First-principles data

Crystal  Space group  System  Functional  Remark  Result
dissociative attachment process e + TeOBr → Br + TeO⁻ in the gas phase  -  -  CCSD(T)//ωB97X-D3(BJ)  not checked against measurements  thermodynamic threshold (T = 0 K) 0.31 eV
α-cristobalite SiO2(101) with 4.9 single silanols per nm²  -  O atom (in a molecule with no bond to the surface; bonded to P; accepting 2 H bonds from O) of intact adsorbed BuPO3H2, coverage 0.61 per nm²  r²SCAN ΔSCF on r²SCAN+rVV10 geometries  its lab check passed, but had no case like this  oxygen 1s ionisation energy referred to the adsorbate-free surface's vacuum level after calibration against a single measured line 536.91 eV; E_B(O 1s) − E_B(substrate O 1s) -1.06 eV; initial-state term of ΔE_B(O 1s) relative to the substrate line -0.87 eV; final-state component of the O 1s CLS (referenced to the substrate line) -0.19 eV
single oxygen atom adsorbed on the clean β-Si3N4(0001) surface  -  θ = 0.67 nm⁻²  r²SCAN+rVV10  the surface is metastable, as it has a lower form; a bond of the surface opens  surface deformation energy 4.33 eV; interaction energy between the distorted adsorbate and distorted surface -8.75 eV; nonlocal dispersion component of E_ads -0.09 eV; change in zero-point vibrational energy on adsorption 0.10 eV; harmonic wavenumber of the highest-frequency adsorbate mode 871 cm-1
unsupported (112) nanosheet comprising 8 cationic layers of t-Hf0.5Zr0.5O2 (P42/nmc)  -  Miller indices referred to a 3.6 × 3.6 × 5.2 Å cell, alternating Hf and Zr planes, 2×1 supercell, clean surfaces  one-shot HSE06 on r²SCAN+rVV10 orbitals and geometries  not checked against measurements; it may have no barrier to the lower form; only metastable  surface energy γ (mean of both faces) 1.6 J m⁻²; energy with respect to the bulk monoclinic (P21/c) phase 583.2 meV per cation
Ge(100)-(2×1), with one H on each dimer atom  -  etch step (*Ge)2(*GeH)GeH + HCl(g) → (*Ge)2GeHCl + *GeH2 (HCl breaking the Ge-Ge dimer bond), 1.28 nm² cell  transition-state theory on HSE06-D3(BJ)//r²SCAN+rVV10 with a ωB97M-V cluster correction  r2SCAN+rVV10 missed its lab check on barriers; a lower path may exist  base-10 logarithm of the reaction rate in s⁻¹ per unoccupied site, starting from the gaseous reactant at 1 Torr and 25 °C -20.9; base-10 logarithm of the reaction rate in s⁻¹ per unoccupied site, starting from the gaseous reactant at 1 Torr and 250 °C -10.5; base-10 logarithm of the reaction rate in s⁻¹ per unoccupied site, starting from the gaseous reactant at 1 Torr and 600 °C -4.8; log10 of the rate constant in s⁻¹ for passage from the adsorbed state through the TS at 25 °C -14.4; log10 of the rate constant in s⁻¹ for passage from the adsorbed state through the TS at 250 °C -3.2
isolated Ru adatom on Ru(10-10)  -  -  PBEsol  the same calculation in r2SCAN+rVV10 missed its lab check on barriers; functionals disagree on its spin  lowest-barrier direction's hop activation energy 0.540 eV; adatom migration barrier for hopping in the second most favorable direction 1.302 eV; E_a for exchange with a surface atom 1.905 eV
silicon  -  carbon-arsenic pair (C_i–As_Si), charge 0, spin 1/2, about Cs symmetry, nucleus: As with 1 C at 1.90 Å and 2 Si at 2.34 Å, part of the defect, 1.9 Å from the atom with the most spin  DD-PBE0 on HSE06 geometries  sensitive to the k-mesh  arsenic-75 quadrupolar coupling constant C_Q -92.2 MHz; ∫(ρ↑ − ρ↓) dV over the atom's Voronoi cell 0.000 electrons
bare Mo(110) facet  -  reaction Cl* + AlMe2* → AlMe2Cl (ligand's removal by a reducing agent's fragment; following AlMe2Cl → AlMe2* + Cl*; the grafted Al is bonded to three Mo of the surface), surface cell area 1.12 nm²  RPBE//r²SCAN+rVV10  not checked against measurements  activation energy 0.40 eV; overall activation energy, largest rise from any state to a later one, with desorption included 1.32 eV
Ca-Sn co-doped wurtzite AlN with 8.33% Ca and 8.33% Sn on the cation sites  -  fully relaxed, single Al40Ca4Sn4N48 SQS, single domain  r2SCAN  the same calculation in r2SCAN+rVV10 missed its lab check  piezoelectric modulus d33 6.5 pm/V; piezoelectric modulus d31 -2.8 pm/V; piezoelectric modulus d15 -3.7 pm/V; effective piezoelectric coefficient d33,f of a clamped film along c 4.63 pm/V
a stack of amorphous SiO2 between TiN(001) electrodes with 1.7 more O per nm²  -  interface 2  LAK  one small model of the interface; the same calculation in HSE06 failed its lab check  electron injection barrier from the gate Fermi level into the oxide conduction band 2.30 eV
two-atom system of uncharged I and Ir in free space  -  most stable electronic state found, E = 0 for the dissociated atoms  scalar-relativistic Hartree-Fock  not checked against measurements  pair potential V(r) at r = 0.4 Å 8716.0 eV; pair potential V(r) at r = 0.45 Å 6064.4 eV; pair potential V(r) at r = 0.5 Å 4372.9 eV; pair potential V(r) at r = 0.6 Å 2444.0 eV; pair potential V(r) at r = 0.7 Å 1416.4 eV; pair potential V(r) at r = 0.8 Å 844.0 eV
reaction CuCl* → Cu* + Cl* on Al-terminated θ-CuAl2(001) precovered with 6.8 CH3 per nm²  -  1.46 nm² surface supercell  harmonic transition-state theory on optB88-vdW//rev-vdW-DF2  the same calculation in rev-vdW-DF2 missed its lab check on clean surfaces' barriers; the surface itself rearranges; the layer rearranges into a higher form than its reference, and a lower one may exist; an adsorbed atom has sunk below the surface; the saddle has no imaginary mode on a rigid slab  300 °C reverse rate constant per site at unit coverages, log10(k/s⁻¹) 4.4
gaseous GeH2(OH)  -  name: dihydrido(hydroxo)germanium  ωB97X-D3(BJ)  -  shortest central atom–ligand distance d(Ge–H) 1.542 angstrom; longest Ge(center)–H(ligand) distance 1.553 angstrom; Ge–O distance 1.787 angstrom; bond angle ∠(H–Ge–H) 112 deg; narrowest H–Ge–O angle 104 deg; widest angle at germanium between Ge–H and Ge–O bonds 109 deg
cluster of 2 Sn atoms on Ta(110)  -  most stable configuration found, no reaction with the surface  r²SCAN+rVV10  this method missed its lab check  per-atom dissociation energy of the supported cluster into isolated adatoms 0.16 eV; energy cost of splitting off one atom as an isolated adatom 0.33 eV; binding energy per atom relative to free atoms (positive = bound) 4.50 eV
the gas-phase dissociative ionization e⁻ + SiEt(NMe2)3 → Si(NMe2)3 + C2H5⁺ + 2 e⁻  -  -  r²SCAN-D4//ωB97X-D3(BJ)  not checked against measurements  thermodynamic threshold (T = 0 K) 11.62 eV
a-InGaZnO4 obtained at a quenching rate of 3 K ps⁻¹  -  O atom (of a hydroxyl; neighbours Zn at 1.94 Å (which has 4 O), In at 2.11 Å (5 O); H at 0.990 Å; 0.99 Å from the defect) at interstitial H (charge +1; as a hydroxyl; nearest metals Zn at 2.5 Å, In at 2.6 Å, Ga at 2.9 Å, Zn at 2.9 Å and Zn at 3.1 Å)  LAK on r²SCAN geometries  such values missed their lab check; a learned potential made the glass; includes a lasting rearrangement of the glass  ¹⁷O C_Q -4.72 MHz; asymmetry parameter of the nuclear quadrupole interaction 0.38
Rh6Sn4B  P6_3/mmc, no. 194  crystal structure from r2SCAN  LAK + Boltzmann transport with a constant mean free path  the same calculation in r2SCAN missed its lab check; so anisotropic that a polycrystal's value can lie far from the mean  Hall carrier density at 295 K from the absolute value of the average Hall coefficient 0.967 ×10²² cm⁻³; μ_H/λ at 295 K (mean free path λ in nm) 1.81 cm²/Vs
the aqueous cleavage of the Si-O bond of Si(OH)2-O in the ring Si(OH)2O(Si(OH)2O)2 (a cluster model of strained SiO2) by H3PO4  -  3 further explicit waters, etchant at 1 mol/L, associative path  ωB97M-V/C-PCM//B3LYP-D4  this method missed its lab check  Gibbs energy of activation at 25 °C taken as the largest increase from the reactants or any preceding minimum 75.7 kJ/mol; base-10 logarithm of the per-bond Eyring rate in s⁻¹ at 25 °C and an etchant concentration of 1 mol L⁻¹ -0.5
gas-phase dissociation NsBu2 → CH3CH2CHNCH(CH3)CH2CH3 + CH3  -  parent molecule: di-sec-butylaminyl radical  ωB97M-V//ωB97X-D3(BJ)  not checked against measurements  bond strength (BDE, 0 K) 0.83 eV
aluminum nitride  -  hydrogen-hydrogen pair (H_i–H_i), charge 0, atom: Al with 1 H at 1.85 Å and 4 N at 1.88 to 1.93 Å, 1.8 Å from the defect  PBEsol ΔSCF on r²SCAN geometries  such values missed their lab check, which had only other elements  Al 2p core-level shift relative to the perfect crystal 0.16 eV
rutile TiO2  -  P21/c film in (101) orientation, in-plane lattice locked to IrO2, ideal rutile coordinate system  PBEsol on r²SCAN+rVV10 geometries  not checked against measurements  mean Born dynamical charge of titanium in the a direction 6.51 e; average Ti Born charge Z* parallel to b 6.18 e; average Born effective charge of Ti along the c axis 7.61 e; mean Born dynamical charge of oxygen in the a direction -3.25 e; average O Born charge Z* parallel to b -3.09 e; average Born effective charge of O along the c axis -3.80 e
Si0.5Ge0.5(100)-(2×1) with one Cl per dimer atom  -  etch step (*Si)2(*SiCl)GeCl + HCl(g) → (*Si)2GeCl2 + *SiHCl (HCl breaking the Ge-Si dimer bond), Ge site with initial d(Ge–Cl) = 2.16 Å and d(Ge–Si) = 2.40, 2.41, 2.46 Å, 1.22 nm² supercell  r²SCAN+rVV10  one random arrangement of the alloy  Ge-Cl separation at the saddle point (bond formed in the reaction) 3.18 angstrom; Si-H separation at the saddle point (bond formed in the reaction) 1.71 angstrom; interatomic Cl-H distance in the activated complex (bond cleaved by the reaction) 1.85 angstrom; interatomic Ge-Si distance in the activated complex (bond cleaved by the reaction) 3.04 angstrom; lower bound on the barrier's imaginary frequency along the reaction coordinate at the transition state 708 cm-1
CH3CC adsorbed on Si-terminated IrSi(011) (axes b < a < c)  -  -  rev-vdW-DF2  -  nearest surface Si distance from adsorbate C 1.80 angstrom; nearest surface Ir distance from adsorbate C 2.08 angstrom; r_max(C–C), adsorbate-internal bonds 1.49 angstrom; d(C–H) in the adsorbate 1.10 angstrom
Mn substituting for Mo at the (112)[1-10] symmetric tilt grain boundary in C11b MoSi2  -  1.22 solute atoms per nm²  r2SCAN  not checked against measurements  segregation energy relative to the equivalent site in bulk MoSi2 (negative if bound), most stable site -0.23 eV
the gas-phase dissociation SiHClI → SiHI + Cl  -  -  r²SCAN-D4//ωB97X-D3(BJ)  not checked against measurements  bond strength (BDE, 0 K) 3.62 eV
2H-tungsten diselenide  -  nickel interstitial  r²SCAN+rVV10 with HSE06 band edges  a lower state may be missing; such peaks were too low in GaN  luminescence peak if a centre of charge +1 captures an electron radiatively 1.30 eV
gallium nitride  -  magnesium-on-gallium substitution, charge state -1, free-carrier scattering neglected, defect concentration 1 × 10²⁰ cm⁻³  r²SCAN + T-matrix and Boltzmann transport  this method missed its lab check on dopants that give free carriers; the defect's scattering is probably a little low  mean phonon-defect scattering rate τ⁻¹ at 1 THz from the force-constant perturbation V_K alone 0.018 ns⁻¹; mean phonon-defect scattering rate τ⁻¹ at 1.5 THz from the force-constant perturbation V_K alone 0.090 ns⁻¹; mean phonon-defect scattering rate τ⁻¹ at 2 THz from the force-constant perturbation V_K alone 0.29 ns⁻¹; mean phonon-defect scattering rate τ⁻¹ at 3 THz from the force-constant perturbation V_K alone 1.7 ns⁻¹; mean phonon-defect scattering rate τ⁻¹ at 4 THz from the force-constant perturbation V_K alone 11 ns⁻¹; mean phonon-defect scattering rate τ⁻¹ at 6 THz from the force-constant perturbation V_K alone 13 ns⁻¹
transfer of one N(CH3)2 group from adsorbed Ta(N(CH3)2)5 to the Al-terminated Al3Ta(110) surface to leave adsorbed Ta(N(CH3)2)4  -  -  rev-vdW-DF2  this method puts whole depositions too far uphill  surface reaction energy ΔE, each adsorbate in its own cell -1.91 eV
interstitial H in amorphous Ga2O3  -  180-atom sample no. 4  HISS + transition-state theory with r²SCAN prefactors  a learned potential made the glass; the activation energy is too high, to judge by measurements  diffusion activation energy of the defect (charge state +1, 100–400 °C) 1.41 eV; log10 of the frequency factor D_0 for diffusion in cm²/s, charge +1, 100–400 °C -1.2
gaseous BeH2  -  name: beryllium dihydride  ωB97X-D3(BJ)  -  center–ligand internuclear distance R(Be–H) 1.338 angstrom; bond angle ∠(H–Be–H) 180 deg
reaction SiHCl2* → SiHCl* + Cl* on Si-terminated ZrSi2(021) (axes c < a < b)  -  -  rev-vdW-DF2  this method missed its lab check  barrier height from the adsorbed reactant to the transition state 0.34 eV
Rh2Si  Pnma, no. 62  (110) face, outer planes as cut: Rh/Rh/Si/Si at depths of 0.0/0.4/0.6/0.8 Å, axes: 5.5 × 3.9 × 7.4 Å  RPBE//rev-vdW-DF2  not checked against measurements  surface energy γ 1.8 J m⁻²